Computed values

[WC] tetragonal La₂MgCa (110) (space group P4/mmm), film thickness 5.7 Å (remark: doubtful: it includes the strain energy of another functional's geometry): surface energy σ = 0.81 J/m^2
[PBEsol] Fe2Si (space group P-62m), (10-10) surface, 5.6 Å film: surface energy σ = 2.64 J/m^2
[SevenNet-0 (machine-learned potential)] cubic InRhRuTi (110) (space group F4̄3m), film thickness 4.4 Å: surface energy σ = 1.15 J/m^2
[r2SCAN] hexagonal ZnCoLa (101̄0) (space group P6̄2m), film thickness 12.1 Å: surface energy σ = 1.11 J/m^2
[vdW-DF-C09] monoclinic Cu₃Ni₂Pt (010) (space group Cm), film thickness 7.8 Å (remark: doubtful: it includes the strain energy of another functional's geometry): surface energy σ = 2.74 J/m^2
[r2SCAN] tetragonal Ga₂Pt₂Ca (100) (space group I4/mmm), film thickness 6.1 Å: surface energy σ = 1.06 J/m^2
[r2SCAN] trigonal MnBa₃Sb₂O₆ (101̄0) (space group P3̄m1), film thickness 5.0 Å: surface energy σ = 0.71 J/m^2
[HSE06] L12 Cu₃Ag (111), film thickness 4.3 Å (remark: doubtful: it includes the strain energy of another functional's geometry): surface energy σ = 1.07 J/m^2
[r²SCAN+rVV10] TiBi2 (space group I4/mcm), (101) surface, 6.7 Å film (remark: doubtful: it includes the strain energy of another functional's geometry): surface energy σ = 0.89 J/m^2
[HSE06] tetragonal InPd₂BaGe (100) (space group P4/nmm), film thickness 4.5 Å (remark: doubtful: it includes the strain energy of another functional's geometry): surface energy σ = 0.69 J/m^2
[rVV10] tetragonal RuTi₃ (110) (space group P4/mmm), film thickness 8.6 Å (remark: doubtful: it includes the strain energy of another functional's geometry): surface energy σ = 2.10 J/m^2
[EAM (force field)] trigonal Mo₃W₂Ta₄ (101̄0) (space group P3̄m1), film thickness 7.8 Å: surface energy σ = 2.59 J/m^2
[PBEsol] LaNiGeN (space group P4/nmm), (100) surface, 7.6 Å film: surface energy σ = 1.40 J/m^2
[HISS+SOC] orthorhombic AlNiLaMg (110) (space group Cmc2₁), film thickness 4.0 Å (remark: doubtful: it includes the strain energy of another functional's geometry): surface energy σ = 1.14 J/m^2
[MACE-MPA-0 (machine-learned potential)] monoclinic SrN (010) (space group C2/m), film thickness 9.3 Å: surface energy σ = 0.65 J/m^2
[CHGNet 0.3.0 (machine-learned potential)] hexagonal Co₃U₂Si (101̄0) (space group P6₃/mmc), film thickness 8.7 Å: surface energy σ = 1.32 J/m^2
[PET-OMat-S (machine-learned potential)] NiAs-type AlP (101̄0) (space group P6₃/mmc), film thickness 15.5 Å: surface energy σ = 0.90 J/m^2
[HSE06] monoclinic SnPb₅Te₆ (010) (space group C2/m), film thickness 6.8 Å (remark: doubtful: it includes the strain energy of another functional's geometry): surface energy σ = 0.45 J/m^2
[HISS] tetragonal Al₅Ni₂Nb (100) (space group I4/mmm), film thickness 5.9 Å (remark: doubtful: it includes the strain energy of another functional's geometry): surface energy σ = 2.00 J/m^2
[r2SCAN] orthorhombic AlRu₂P (100) (space group Cmcm), film thickness 7.7 Å: surface energy σ = 2.12 J/m^2
[HISS+SOC] tetragonal Au₂MgCa (110) (space group P4/mmm), film thickness 4.8 Å (remark: doubtful: it includes the strain energy of another functional's geometry): surface energy σ = 0.71 J/m^2
[HSE06] MgNbCo2 (space group Fm-3m), (110) surface, 4.2 Å film (remark: doubtful: it includes the strain energy of another functional's geometry): surface energy σ = 1.83 J/m^2
[r2SCAN] hexagonal Hf₂GeN (112̄0) (space group P6₃/mmc), film thickness 6.4 Å: surface energy σ = 1.73 J/m^2
[r2SCAN] cubic TlKCl₂ (110) (space group Fm3̄m), film thickness 8.0 Å: surface energy σ = 0.21 J/m^2
[r2SCAN] hexagonal Sc₂NS (112̄0) (space group P6₃/mmc), film thickness 5.0 Å: surface energy σ = 1.77 J/m^2
[PBEsol] rhombohedral Mn₃Ge₂ (101̄1) (space group R3̄m), film thickness 12.6 Å (remark: doubtful): surface energy σ = 1.63 J/m^2
[r2SCAN] Cu2FeSnS4 (space group I-42m), (100) surface, 13.5 Å film (remark: not the ground state): surface energy σ = 0.83 J/m^2
[HISS] orthorhombic Al₅NiRh₆ (010) (space group Cmmm), film thickness 18.8 Å (remark: doubtful: it includes the strain energy of another functional's geometry): surface energy σ = 2.19 J/m^2
[HSE06] hexagonal Zr₇Hf₂ (101̄0) (space group P6̄2m), film thickness 14.9 Å (remark: doubtful: it includes the strain energy of another functional's geometry): surface energy σ = 1.88 J/m^2
[PBEsol] trigonal BiLa₃Se₂ (101̄0) (space group P3̄m1), film thickness 7.6 Å: surface energy σ = 1.07 J/m^2
[HSEsol] tetragonal MgRb₂Cl₂Br₂ (001) (space group I4/mmm), film thickness 8.4 Å (remark: doubtful: it includes the strain energy of another functional's geometry): surface energy σ = 0.08 J/m^2
[HSE12] In5N4P (space group R3m), (11-20) surface, 7.2 Å film (remark: doubtful: it includes the strain energy of another functional's geometry): surface energy σ = 0.94 J/m^2